Computed values

With PBEsol ΔSCF on r2SCAN+rVV10 geometries, we obtain for a C atom (bonded to 2 H, N and C; one of 4 alike) of intact adsorbed Hf(NEtMe)4 on SiO2 (amorphous, 4.1 surface F per nm²) (coverage 0.69 per nm²) (remark: its lab check passed, but had no case like this; one small patch, and a learned potential made the glass; the surface is metastable, as it has a lower form) a C 1s core ionization energy (relative to the vacuum level of the surface with no adsorbate, calibrated using one experimental peak) of 291.30 eV.